Computed values

DFT (PBEsol) gives the (110) surface of MnCu2In (Fm-3m) (6.5 Å film) a surface energy of 1.37 J m⁻².

hybrid DFT (HSE06) gives a neutral Cu vacancy (12-fold site) in MgCu5 (P6/mmm) (36-atom cell, Cu-rich) (remark: doubtful: it includes the strain energy of another functional's geometry) an E$_{form}$ of 0.82 eV.

OFR2 predicts that a Hf$_{\mathrm{W}}$ center in W$_4$NbZr (F-43m) (substitution level 1/16) has an electronic density of states near the Fermi level (within about 0.4 eV) of 0.496 states/eV per atom.

hybrid DFT (HSE06) gives ZnRh$_3$Hf$_4$ (I4/mmm) an electronic density of states near the Fermi level (within about 0.2 eV) of 0.405 states/eV per atom.

hybrid DFT (HSE06) gives a Na$_{\mathrm{Cd}}^{0}$ center in CdNa$_2$GeSe$_4$ (I-4) (cell size N$_{atoms}$ = 32) a calculated max. energy gap near E$_F$ of 2.458 eV, a calculated E$_{gap}$ (HOMO-LUMO) of 0.000 eV, a net spin magnetisation per cell of 0.999 μ_B and a maximum atom-resolved spin moment of 0.072 μ_B.

r2SCAN+SOC gives Mo$_2$Ta$_2$Se$_7$Te (Pm) an electronic density of states near the Fermi level (within about 0.4 eV) of 0.521 states/eV per atom.

DFT-LDA gives a Si$_{\mathrm{Ge}}^{0}$ center in Si$_5$CGe$_4$ (I-4) (40-atom supercell, referenced to the pure elements) (remark: doubtful: it includes the strain energy of another functional's geometry) an E$_{form}$ of -0.04 eV.

r2SCAN+D3(BJ)-ATM+SOC predicts that an Au$_{\mathrm{Pt}}$ center in AlPtCaBa (R3m) (doped with 14.3% gold) has an electronic density of states near the Fermi level (within about 0.4 eV) of 0.859 states/eV per atom.